A neutral Sn vacancy (site 2 of 2) in Pb3CdSn2Te6 (Pm) (24-atom cell, from the pure elements) was studied in TM (remark: doubtful: it includes the strain energy of another functional's geometry), where its defect formation enthalpy ΔH$_{f}$ equals 1.09 eV.

A neutral oxygen interstitial in La$_{6}$RhZn$_{2}$ (P$\bar{6}$2m) (27-atom cell, from the pure elements) was studied in GGA-PBEsol, where its defect formation enthalpy ΔH$_{f}$ equals -4.78 eV.

A neutral Sn-on-Se antisite (next to 6 Sn) in CdSn3Se4 (R-3m) (32-atom cell, from the pure elements) was studied in LDA (remark: doubtful: it includes the strain energy of another functional's geometry), where its defect formation enthalpy ΔH$_{f}$ equals 1.77 eV.

A neutral selenium-site vacancy (next to 2 Ba, 1 Ca and 3 Sr) in BaSr$_{2}$CaSe$_{4}$ (P2/m) (32-atom cell, from the pure elements) was studied in r2SCAN+rVV10 (remark: doubtful: it includes the strain energy of another functional's geometry), where its defect formation enthalpy ΔH$_{f}$ equals 5.13 eV.

A neutral Cu vacancy (6-fold site) in Cu5Sn (F-43m) (24-atom cell, Cu-rich) was studied in LDA (remark: doubtful: it includes the strain energy of another functional's geometry), where its defect formation enthalpy ΔH$_{f}$ equals 0.98 eV.

A neutral aluminum-site vacancy in YPd$_{3}$Al$_{2}$ (P6$_{3}$/mmc) (36-atom cell, from the pure elements) was studied in r²SCAN (remark: doubtful), where its defect formation enthalpy ΔH$_{f}$ equals 2.35 eV.

Within r²SCAN, a neutral nitrogen-site vacancy (next to 4 B) in AlBN$_{2}$ (P$\bar{4}$m2) (32-atom cell, from the pure elements) is found to have a defect formation enthalpy ΔH$_{f}$ of 6.64 eV.

A neutral Ga vacancy (site 4 of 7) in Ga7AlTeSe7 (P3m1) (48-atom cell, from the pure elements) was studied in rVV10, where its defect formation enthalpy ΔH$_{f}$ equals 2.55 eV.

Within PET-OMAD-S (machine-learned potential), a neutral tin-site vacancy (site 2 of 3) in Ca$_{2}$CoSn$_{8}$ (P4/mmm) (33-atom cell, from the pure elements) is found to have a defect formation enthalpy ΔH$_{f}$ of 0.38 eV.

Within LDA, the point defect V_Ag^{0} (site 2 of 2) in tetragonal Ag2 Cu1 P1 Te4 (I-4, tetragonal) (32-atom supercell, elemental reference states) (remark: doubtful: it includes the strain energy of another functional's geometry) is found to have a defect formation enthalpy ΔH$_{f}$ of 0.37 eV.

A neutral palladium antisite on the scandium site in Sc$_{2}$PtPd (Fm$\bar{3}$m) (32-atom cell, from the pure elements) was studied in TM, where its defect formation enthalpy ΔH$_{f}$ equals 0.63 eV.

A neutral zirconium antisite on the gallium site in Zr$_{2}$PtGa$_{2}$ (P4/mbm) (30-atom cell, from the pure elements) was studied in PET-OMAD-S (machine-learned potential), where its defect formation enthalpy ΔH$_{f}$ equals 2.56 eV.

A neutral nickel antisite on the silicon site in Ca$_{3}$Ni$_{4}$Si$_{4}$ (I$\bar{4}$3m) (33-atom cell, from the pure elements) was studied in GGA-PBEsol, where its defect formation enthalpy ΔH$_{f}$ equals 1.90 eV.

A neutral tantalum-site vacancy (site 3 of 3) in Ta$_{3}$NbV$_{2}$C$_{3}$ (Cm) (27-atom cell, from the pure elements) was studied in HSE (remark: doubtful: it includes the strain energy of another functional's geometry), where its defect formation enthalpy ΔH$_{f}$ equals 5.36 eV.

Within r²SCAN, a neutral Ga-on-Mn antisite in TaMnGa2 (P4/mmm) (32-atom cell, from the pure elements) is found to have a defect formation enthalpy ΔH$_{f}$ of 0.26 eV.

A neutral carbon-site vacancy (3-fold site) in CaC$_{4}$O$_{4}$ (calcium squarate) (I4$_{1}$/amd) (36-atom cell, from the pure elements) was studied in r2SCAN+D3(BJ), where its defect formation enthalpy ΔH$_{f}$ equals 1.31 eV.

Within GGA-PBEsol, a neutral Si interstitial in BaAu6Si8 (R-3) (30-atom cell, from the pure elements) is found to have a defect formation enthalpy ΔH$_{f}$ of 1.44 eV.

A neutral selenium-site vacancy in Pb$_{2}$SeTe (I4$_{1}$/amd) (32-atom cell, from the pure elements) was studied in vdW-DF3-opt2 (remark: doubtful), where its defect formation enthalpy ΔH$_{f}$ equals 2.43 eV.

Within r²SCAN, a neutral Y vacancy in YNi3Si2 (P63/mmc) (36-atom cell, from the pure elements) is found to have a defect formation enthalpy ΔH$_{f}$ of 4.79 eV.

Within SG4, a neutral silicon-site vacancy in CaPd$_{2}$GeSi (P4/nmm) (40-atom cell, from the pure elements) (remark: doubtful: it includes the strain energy of another functional's geometry) is found to have a defect formation enthalpy ΔH$_{f}$ of 2.24 eV.

A neutral sulfur-site vacancy (next to 2 Cu) in Ba$_{2}$Cu$_{2}$HfS$_{5}$ (C2/m) (30-atom cell, from the pure elements) was studied in MACE-MPA-0 (machine-learned potential), where its defect formation enthalpy ΔH$_{f}$ equals 2.63 eV.

A neutral Ga-on-P antisite in Ga4PAsSb2 (Pmm2) (32-atom cell, from the pure elements) was studied in PET-OMat-S (machine-learned potential), where its defect formation enthalpy ΔH$_{f}$ equals 1.34 eV.

A neutral silver-site vacancy (site 2 of 2) in Ag$_{2}$CuInS$_{4}$ (I$\bar{4}$) (32-atom cell, from the pure elements) was studied in r2SCAN-L (remark: doubtful: it includes the strain energy of another functional's geometry), where its defect formation enthalpy ΔH$_{f}$ equals 1.45 eV.

A neutral indium antisite on the zinc site in SrRhZnIn (R3m) (32-atom cell, from the pure elements) was studied in r2SCAN+SOC (remark: doubtful: it includes the strain energy of another functional's geometry), where its defect formation enthalpy ΔH$_{f}$ equals -0.12 eV.